- alpha-Al2O3 (R-3c), Ge on Al's site next to interstitial O, charge -1, atom: O with 3 Al at 1.87 to 2.13 Å, 1 Ge at 1.88 Å and 4 O at 2.15 to 2.42 Å, part of the defect: PBEsol ΔSCF on r2SCAN geometries (remark: such values missed their lab check) O 1s core-level shift relative to the perfect crystal -1.41 eV
- (110) face of silicon in which every outermost atom carries one hydrogen atom, SiHCl3 adsorbed, lateral cell area 1.25 nm², under 10 Pa of gas: transition-state theory on ωB97M-V//r2SCAN+rVV10 (remark: not checked against measurements) log10 of the equilibrium fractional coverage by the intact molecule at 250 °C, ignoring reactions -9.2
- amorphous In-Zn-O with In:Zn = 2:1, O atom (bonded to 3 In and 1 Zn at 1.97 to 2.27 Å), quenched sample no. 2, free of defects: LAK on r2SCAN geometries (remark: such values missed their lab check; a learned potential made the glass; the sign means little, as η is near 1) ¹⁷O quadrupole coupling C_Q (eQV_zz/h) -2.18 MHz
- reaction Rh(C2H4)2(Cp)* → Rh(C2H4)2* + (Cp)* on Rh(111) precovered with 12.7 H per nm², surface cell area 1.57 nm²: optB88-vdW//rev-vdW-DF2 (remark: the same calculation in rev-vdW-DF2 missed its lab check on clean surfaces' barriers; DFT didn't follow the whole path; the saddle is mainly another motion than the bond's breaking) barrier height from the adsorbed reactant to the transition state 0.51 eV
- zinc-blende Ge0.5Si0.5, platinum at the silicon position, ordered host, 1×10²⁰ defects per cm³ in charge state 0: PBEsol (partly with r2SCAN force constants) + T-matrix and Boltzmann transport (remark: the same calculation in r2SCAN missed its lab check; rough, as its electronic state depends on the k-points; the real, disordered material conducts heat much less well; rough, as an atom is too loosely held to be harmonic; the force constants are rough) mean inverse phonon lifetime at 0.5 THz from the defect mass difference alone 0.070 ns⁻¹, mean inverse phonon lifetime at 1 THz from the defect mass difference alone 1.7 ns⁻¹, mean inverse phonon lifetime at 1.5 THz from the defect mass difference alone 26 ns⁻¹, mean inverse phonon lifetime at 2 THz from the defect mass difference alone 190 ns⁻¹, mean inverse phonon lifetime at 3 THz from the defect mass difference alone 33 ns⁻¹, mean inverse phonon lifetime at 4 THz from the defect mass difference alone 34 ns⁻¹
- gas-phase dissociative electron attachment e⁻ + Nb(vinyl)F4 → Nb(vinyl)F3⁻ + F: ωB97M-V//ωB97X-D3(BJ) (remark: not checked against measurements; a ground state's spin is unsure) 0 K thermochemical limit for the reaction 4.06 eV
- freestanding (110)-oriented rutile TiO2 (P42/mnm) film 4 cation layers thick, (2×1) surface cell, 2 extra O in peroxide form per face per 38 Å²: PBEsol on r2SCAN+rVV10 geometries (remark: not checked against measurements) surface energy γ (mean of both faces, relative to the crystal and free O2 at 0 K) 1.15 J/m2, peroxide formation energy per added O, referenced to the clean slab and O2 (negative = exothermic) 0.746 eV, absolute electrostatic potential energy difference between the vacuum regions on either side of the slab 0.00 eV
- the reactant complex of the gas-phase oxidative addition Pt(CH3)2(CO) + HCl → PtH(CH3)2Cl(CO), singlet: PBE0-D3(BJ)//ωB97X-D3(BJ) (remark: not checked against measurements) relative enthalpy ΔH at 298 K (isolated reactants taken as zero) -41.9 kJ mol⁻¹
- O vacancy near the amorphous Al2O3/amorphous In3GaZn2O8 interface, site in the amorphous Al2O3 film, 5.2 Å off interface 1, CN = 4 (Al), electron chemical potential at the a-In3GaZn2O8 VBM, with respect to O2 molecules: HSE06 (remark: one site in one model; not checked against measurements) formation energy of the defect with charge q = +1 3.46 eV, formation energy of the defect with charge q = 0 6.62 eV
- reduced-density amorphous InGaZnO4 (ρ = 5.53 g cm⁻³), In atom (bonded to 5 O; to 6 O without the defect; 2.22 Å from the defect) at an O vacancy (charge +2; the missing O was bonded to 2 In and 1 Zn; nearest metals In at 2.2 Å, In at 2.4 Å, Zn at 2.6 Å, Zn at 3.7 Å and Zn at 3.7 Å): r²SCAN (remark: such values missed their lab check, which had only other elements; a learned potential made the glass) ¹¹⁵In nuclear quadrupole coupling constant (C_Q) -269 MHz, quadrupole asymmetry parameter η 0.59
- gas-phase dissociative electron attachment e⁻ + RhCp(py) → Rh(py)⁻ (rearranged) + Cp, py: pyridine: PBE0-D3(BJ)//ωB97X-D3(BJ) (remark: not checked against measurements) 0 K thermochemical limit for the reaction 3.04 eV
- wurtzite GaN (P63mc), Mg on Ga's site, charge -1: HSE06 magnesium–nitrogen distance for the 3 closest nitrogen neighbors 2.02 Å, radial force constant kr between Mg and each of its 3 nearest N neighbours 6.6 eV/Å², distance between Mg and its 4th closest N neighbour 2.05 Å, spring constant along the line from magnesium to the 4th closest nitrogen atom 5.8 eV/Å²